{"compound": "Sc2Zr3Co2", "space_group": "C2/m", "method": "r2SCAN", "logarithmic volume derivative of the magnetic moment": 2.23, "hydrostatic bulk modulus [GPa]": 89.2}
{"compound": "TiCoPdSn", "space_group": "I-4m2", "method": "r2SCAN", "optical absorption per unit volume of a small spherical particle in water between 400 and 700 nm [μm²/μm³]": 10, "optical absorption per unit volume of a small spherical particle in water between 700 and 1350 nm [μm²/μm³]": 4.1}
{"compound": "PbYbBr4", "space_group": "P2/m", "method": "r2SCAN+rVV10 shifted to the HSE06 gap", "theoretical absorption onset energy minus bandgap [eV]": 0.11, "lowest photon energy with direct absorption coefficient α_dir ≥ 10 μm⁻¹ [eV]": 2.97, "α_dir(589 nm) [per μm]": 0.00, "photovoltaic efficiency limit of a 0.5 μm film from direct optical transitions [%]": 14.8}
{"compound": "Tl3Cr2VSe6", "space_group": "C2/m", "method": "r2SCAN", "shortest Cr–Se bond length [Å]": 2.58, "shortest V–Se bond length [Å]": 2.59, "shortest Tl–Se bond length [Å]": 3.23}
{"compound": "anti-Th3P4-type Y4Sb3", "method": "r2SCAN+rVV10", "elastic constant C11 [GPa]": 136, "elastic constant C12 [GPa]": 36.9, "elastic constant C44 [GPa]": 29.8}
{"compound": "tribarium silicate", "space_group": "P-43m", "method": "r2SCAN", "electron occupation of the 5p subshell per barium atom": 5.9, "centroid of the occupied Ba 5p PDOS (E_VBM = 0) [eV]": -11.37, "electron occupation of the 3p subshell per silicon atom": 0.9, "centroid of the occupied Si 3p PDOS (E_VBM = 0) [eV]": -4.09, "electron occupation of the 2p subshell per oxygen atom": 5.3, "centroid of the occupied O 2p PDOS (E_VBM = 0) [eV]": -2.24}
{"compound": "CsCo2Cl7", "space_group": "P21/m", "method": "r2SCAN+U+rVV10", "shortest Co–Cl bond length [Å]": 2.19, "shortest Cs–Cl bond length [Å]": 3.53}
{"compound": "CsCu2Cl3", "space_group": "Cmcm", "method": "r2SCAN+rVV10", "electron occupation of the 5p subshell per cesium atom": 6.0, "centroid of the occupied Cs 5p PDOS (E_VBM = 0) [eV]": -8.29, "electron occupation of the 3d subshell per copper atom": 9.9, "centroid of the occupied Cu 3d PDOS (E_VBM = 0) [eV]": -0.94, "electron occupation of the 3p subshell per chlorine atom": 5.6, "centroid of the occupied Cl 3p PDOS (E_VBM = 0) [eV]": -4.28}
{"compound": "CaYAgTe3", "space_group": "C2/m", "method": "r2SCAN+rVV10", "Y-site Vzz [×10²¹ V/m²]": 1.85, "asymmetry parameter η of the Y EFG tensor": 0.40}
{"compound": "La2Pd3CuZn4", "space_group": "P-4m2", "method": "r2SCAN", "magnitude of e²qQ/h at the Cu site [MHz]": 12.8, "frequency of the uppermost Cu NQR line [MHz]": 6.39}
{"compound": "barium molybdate", "space_group": "P21/m", "method": "r2SCAN", "elastic constant C44 [GPa]": 7.3, "elastic constant C55 [GPa]": 13.2, "elastic constant C66 [GPa]": 35.7, "elastic constant C15 [GPa]": -6.0, "elastic constant C25 [GPa]": -5.8, "elastic constant C35 [GPa]": -19.8}
{"compound": "Sc3Ir2In4", "space_group": "P-6", "method": "r2SCAN", "electron occupation of the 5p subshell per indium atom": 2.4, "In 5p-band center vs. EF (occupied states) [eV]": -3.01}
{"compound": "Mg2InGa8", "space_group": "P4/mmm", "method": "r2SCAN", "interband contribution to ε2 at 0.5 eV": 172, "interband contribution to ε2 at 0.75 eV": 123, "interband contribution to ε2 at 1 eV": 93, "interband contribution to ε2 at 1.25 eV": 63, "interband contribution to ε2 at 1.5 eV": 60, "interband contribution to ε2 at 2 eV": 27}
{"compound": "EuOsO4", "space_group": "P-1", "method": "HSE06", "theoretical smallest direct gap [eV]": 1.41}
{"compound": "NbFeRhPt", "space_group": "Pmmm", "method": "r2SCAN", "elastic constant C44 [GPa]": 145, "elastic constant C55 [GPa]": 189, "elastic constant C66 [GPa]": 138}
{"compound": "Rb2PO3", "space_group": "C2/m", "method": "r2SCAN", "conduction-band density-of-states effective mass [m_e]": 0.93, "CB effective density of states at 300 K [per cm³]": 2.3e+19, "spacing of the two lowest CBs [eV]": 1.31, "hole effective mass mp* [m_e]": 4.1, "valence-band density-of-states effective mass [m_e]": 9.1, "effective DOS Nv (T = 300 K) [per cm³]": 6.9e+20}
{"compound": "chromium tetraboride", "space_group": "Immm", "method": "r2SCAN", "elastic constant C11 [GPa]": 509, "elastic constant C12 [GPa]": 117, "elastic constant C13 [GPa]": 99.2, "elastic constant C22 [GPa]": 615, "elastic constant C23 [GPa]": 56.5, "elastic constant C33 [GPa]": 987}
{"compound": "Rb2Cu3RhF12", "space_group": "R-3m", "method": "r2SCAN+U", "average atomic basin volume of rubidium from Bader analysis [Å3]": 29.4, "average atomic basin volume of copper from Bader analysis [Å3]": 9.0, "average atomic basin volume of rhodium from Bader analysis [Å3]": 10.6, "average atomic basin volume of fluorine from Bader analysis [Å3]": 14.8}
{"compound": "CsCoMo2O8", "space_group": "C2/m", "method": "r2SCAN+U", "distance to the convex hull [meV atom⁻¹]": 28, "crystallographic density Dx [g/cc]": 4.04}
{"compound": "CaYRu4", "space_group": "F-43m", "method": "r2SCAN", "average net Bader charge per Ca atom [e]": 1.29, "average net Bader charge per Y atom [e]": 1.64, "average net Bader charge per Ru atom [e]": -0.73}
{"compound": "RbCu2BrCl2", "space_group": "P21/m", "method": "HSE06", "theoretical smallest direct gap [eV]": 3.27, "theoretical band gap in the presence of spin-orbit coupling [eV]": 3.24}
{"compound": "Ni5PdBr12", "space_group": "C2/m", "method": "r2SCAN+U+rVV10", "electron occupation of the 3d subshell per nickel atom": 8.3, "centroid of the occupied Ni 3d PDOS (E_VBM = 0) [eV]": -4.11, "electron occupation of the 4d subshell per palladium atom": 8.8, "centroid of the occupied Pd 4d PDOS (E_VBM = 0) [eV]": -2.54, "electron occupation of the 4p subshell per bromine atom": 5.5, "centroid of the occupied Br 4p PDOS (E_VBM = 0) [eV]": -2.86}
{"compound": "Ag2CrF7", "space_group": "C2/c", "method": "r2SCAN+U", "ΔEf [eV/atom]": -1.92}
{"compound": "2H-copper gallium oxide", "space_group": "P63/mmc", "method": "r2SCAN", "energy separation ΔE to the next valence band [eV]": 0.00}